compound & symmetry & system & method & remark & surface energy [J/m²] \\
\hline
Sn$_3$Se (101) & Pmm2, #25 & - & r²SCAN+rVV10 & - & 0.5 \\
CuLuSrS$_3$ (010) & Cmcm, #63 & - & DFT (r2SCAN) & - & 0.8 \\
Y2ReIr3 & R-3m & (21-31) surface & DFT (r2SCAN) & - & 2.2 \\
Bi$_3$Ca$_2$Sr$_2$K$_3$F$_{20}$ (010) & Cmmm, #65 & - & DFT (r2SCAN) & - & 0.3 \\
Pt$_9$Co$_4$Fe$_2$Sc (114) & P4/mmm, #123 & - & DFT (r2SCAN) & - & 1.8 \\
TiHf$_5$C$_6$ (001) & P4/mmm, #123 & - & DFT (r2SCAN) & - & 1.8 \\
ScBiBa$_2$O$_6$ (210) & Fm$\bar{3}$m, #225 & - & DFT (r2SCAN) & - & 1.1 \\
CaGeLiS4Y3 & Cm, No. 8 & (20-3)-oriented surface & DFT (r2SCAN) & may be polar & 0.6 \\
Bi$_4$Sr$_9$Ba$_3$I$_4$Br$_8$ (20$\bar{3}$) & C2/m, #12 & - & DFT (r2SCAN) & may be polar & 0.4 \\
BiSn$_2$Ba$_2$ (041) & Cmmm, #65 & - & r²SCAN+rVV10 & - & 0.5 \\
Be2AsBr & No. 122 & (112) slab & r²SCAN+rVV10 & - & 0.6 \\
Y$_4$As$_2$Se$_3$ (0001) & P$\bar{3}$m1, #164 & - & r²SCAN+rVV10 & - & 0.1 \\